Computed values

formula	functional	remark	result
Si0.87Sr0.13O0.462N0.939 glass	r2SCAN+rVV10	a learned potential made the glass	gravimetric density 3.098 g/cm3; Young's modulus 144 GPa; average coordination number of the cations 4.39; bond length averaged over all bonds 1.931 Å; energy of formation from the elements -1.69 eV atom⁻¹
(Bi2O3)0.333(PbO)0.667 glass	r2SCAN+rVV10	a learned potential made the glass	gravimetric density 8.194 g/cm3; Young's modulus 29.0 GPa; average coordination number of the cations 4.31; bond length averaged over all bonds 2.275 Å; energy of formation from the elements -1.22 eV atom⁻¹
Al0.51Lu0.41Zr0.08O0.616N0.616 glass	r2SCAN+rVV10	a learned potential made the glass	gravimetric density 6.307 g/cm3; Young's modulus 145 GPa; average coordination number of the cations 4.78; bond length averaged over all bonds 2.076 Å; energy of formation from the elements -2.43 eV atom⁻¹
Hf0.56Al0.3Si0.14O1.147N0.469 glass	r2SCAN+rVV10	a learned potential made the glass	gravimetric density 7.146 g/cm3; Young's modulus 147 GPa; average coordination number of the cations 5.22; bond length averaged over all bonds 2.002 Å; energy of formation from the elements -2.86 eV atom⁻¹
In2O3–SnO2 glass (37.9 mol% In2O3, 62.1 mol% SnO2)	r2SCAN+rVV10	a learned potential made the glass	gravimetric density 6.709 g/cm3; Young's modulus 117 GPa; average coordination number of the cations 5.79; bond length averaged over all bonds 2.120 Å; energy of formation from the elements -1.78 eV atom⁻¹
non-crystalline Ni41Co21Nb19Ta19 (at.%)	r2SCAN	a learned potential made the glass	gravimetric density 10.98 g/cm3; CN_avg 12.3; bond length averaged over all bonds 2.667 Å; energy of formation from the elements -0.0700 eV atom⁻¹
(HfO2)0.467(La2O3)0.167(Y2O3)0.167(TiO2)0.2 glass	r2SCAN+rVV10	a learned potential made the glass	gravimetric density 6.827 g/cm3; Young's modulus 119 GPa; average coordination number of the cations 6.48; bond length averaged over all bonds 2.243 Å; energy of formation from the elements -3.74 eV atom⁻¹
Hf0.78Al0.22O1.446N0.296 glass	r2SCAN+rVV10	a learned potential made the glass	gravimetric density 8.636 g/cm3; Young's modulus 167 GPa; average coordination number of the cations 5.87; bond length averaged over all bonds 2.072 Å; energy of formation from the elements -3.26 eV atom⁻¹
(SiO2)0.693(Al2O3)0.229(Y2O3)0.078 glass	r2SCAN+rVV10	a learned potential made the glass	gravimetric density 2.927 g/cm3; Young's modulus 88.9 GPa; average coordination number of the cations 4.41; bond length averaged over all bonds 1.809 Å; energy of formation from the elements -3.12 eV atom⁻¹
(Al2O3)0.629(B2O3)0.095(SiO2)0.138(TiO2)0.138 glass	r2SCAN+rVV10	a learned potential made the glass	gravimetric density 3.043 g/cm3; Young's modulus 140 GPa; average coordination number of the cations 4.45; bond length averaged over all bonds 1.775 Å; energy of formation from the elements -3.12 eV atom⁻¹
(SiO2)0.437(HfO2)0.414(La2O3)0.149 glass	r2SCAN+rVV10	a learned potential made the glass	gravimetric density 5.889 g/cm3; Young's modulus 92.7 GPa; average coordination number of the cations 5.61; bond length averaged over all bonds 2.107 Å; energy of formation from the elements -3.46 eV atom⁻¹
non-crystalline Co40Fe29Nb10B21 (at.%)	r2SCAN	a learned potential made the glass	gravimetric density 7.963 g/cm3; CN_avg 12.1; bond length averaged over all bonds 2.477 Å; energy of formation from the elements -0.0235 eV atom⁻¹
amorphous Ge5Se95	r2SCAN+rVV10	a learned potential made the glass	gravimetric density 4.189 g/cm3; Young's modulus 11.6 GPa; CN_avg 2.10; bond length averaged over all bonds 2.362 Å; energy of formation from the elements 0.0504 eV atom⁻¹
(Al2O3)0.307(CaO)0.497(SiO2)0.196 glass	r2SCAN+rVV10	a learned potential made the glass	gravimetric density 2.941 g/cm3; Young's modulus 93.7 GPa; average coordination number of the cations 4.93; bond length averaged over all bonds 2.052 Å; energy of formation from the elements -3.27 eV atom⁻¹
Ge6Si13As24Se57 glass (at.%)	a learned potential	-	specific mass 3.741 g/cm3; number density n 31.73 atoms/nm³; ⟨CN⟩ 2.625
Ge43Si17Se40 glass (at.%)	r2SCAN+rVV10	a learned potential made the glass	gravimetric density 4.374 g/cm3; Young's modulus 42.6 GPa; CN_avg 3.18; bond length averaged over all bonds 2.422 Å; energy of formation from the elements -0.0913 eV atom⁻¹
Se50As40Ge10 glass	r2SCAN+rVV10	a learned potential made the glass	gravimetric density 4.377 g/cm3; Young's modulus 15.8 GPa; CN_avg 2.61; bond length averaged over all bonds 2.430 Å; energy of formation from the elements -0.0558 eV atom⁻¹
(ZrO2)0.671(Al2O3)0.22(TiO2)0.11 glass	r2SCAN+rVV10	a learned potential made the glass	gravimetric density 4.672 g/cm3; Young's modulus 144 GPa; average coordination number of the cations 5.77; bond length averaged over all bonds 2.027 Å; energy of formation from the elements -3.48 eV atom⁻¹
Zr0.55Si0.38Al0.07O1.108N0.571 glass	r2SCAN+rVV10	a learned potential made the glass	gravimetric density 4.472 g/cm3; Young's modulus 141 GPa; average coordination number of the cations 5.23; bond length averaged over all bonds 2.003 Å; energy of formation from the elements -2.65 eV atom⁻¹
(TiO2)0.796(Ta2O5)0.047(HfO2)0.084(ZrO2)0.073 glass	r2SCAN+rVV10	a learned potential made the glass	gravimetric density 4.900 g/cm3; Young's modulus 127 GPa; average coordination number of the cations 5.78; bond length averaged over all bonds 1.974 Å; energy of formation from the elements -3.32 eV atom⁻¹
La0.65Hf0.35O1.177N0.332 glass	r2SCAN+rVV10	a learned potential made the glass	gravimetric density 7.289 g/cm3; Young's modulus 90.1 GPa; average coordination number of the cations 6.11; bond length averaged over all bonds 2.362 Å; energy of formation from the elements -3.21 eV atom⁻¹
amorphous Si68Al25Y7 oxynitride with 13% N	a learned potential	-	specific mass 2.678 g/cm3; number density n 74.25 atoms/nm³; average coordination number of the cations 4.211
(TiO2)0.75(SiO2)0.25 glass	r2SCAN+rVV10	a learned potential made the glass	gravimetric density 3.358 g/cm3; Young's modulus 96.3 GPa; average coordination number of the cations 5.00; bond length averaged over all bonds 1.849 Å; energy of formation from the elements -3.18 eV atom⁻¹
(HfO2)0.53(MgO)0.47 glass	r2SCAN+rVV10	a learned potential made the glass	gravimetric density 7.266 g/cm3; Young's modulus 148 GPa; average coordination number of the cations 5.72; bond length averaged over all bonds 2.078 Å; energy of formation from the elements -3.42 eV atom⁻¹
non-crystalline Fe69Y16Si15 (at.%)	r2SCAN	a learned potential made the glass	gravimetric density 6.331 g/cm3; CN_avg 12.1; bond length averaged over all bonds 2.738 Å; energy of formation from the elements -0.0628 eV atom⁻¹
(In2O3)0.31(SnO2)0.366(ZnO)0.225(Al2O3)0.099 glass	r2SCAN+rVV10	a learned potential made the glass	gravimetric density 6.162 g/cm3; Young's modulus 120 GPa; average coordination number of the cations 5.32; bond length averaged over all bonds 2.067 Å; energy of formation from the elements -1.95 eV atom⁻¹
(SiO2)0.71(GeO2)0.29 glass	r2SCAN+rVV10	a learned potential made the glass	gravimetric density 2.664 g/cm3; Young's modulus 61.1 GPa; average coordination number of the cations 4.01; bond length averaged over all bonds 1.659 Å; energy of formation from the elements -2.60 eV atom⁻¹
(SnO2)0.659(Ga2O3)0.156(ZnO)0.185 glass	r2SCAN+rVV10	a learned potential made the glass	gravimetric density 6.192 g/cm3; Young's modulus 129 GPa; average coordination number of the cations 5.34; bond length averaged over all bonds 2.021 Å; energy of formation from the elements -1.79 eV atom⁻¹
(HfO2)0.958(Nb2O5)0.042 glass	r2SCAN+rVV10	a learned potential made the glass	gravimetric density 9.100 g/cm3; Young's modulus 149 GPa; average coordination number of the cations 6.51; bond length averaged over all bonds 2.103 Å; energy of formation from the elements -3.65 eV atom⁻¹
non-crystalline Fe74P19C7 (at.%)	r2SCAN	a learned potential made the glass	gravimetric density 6.957 g/cm3; CN_avg 11.7; bond length averaged over all bonds 2.519 Å; energy of formation from the elements -0.0245 eV atom⁻¹
Si0.61Ta0.39O1.238N0.638 glass	a learned potential	-	specific mass 4.682 g/cm3; number density n 69.63 atoms/nm³; average coordination number of the cations 4.408
amorphous Al41Si35Ba24 oxide	r2SCAN+rVV10	a learned potential made the glass	gravimetric density 3.482 g/cm3; Young's modulus 67.7 GPa; average coordination number of the cations 4.97; bond length averaged over all bonds 2.134 Å; energy of formation from the elements -3.19 eV atom⁻¹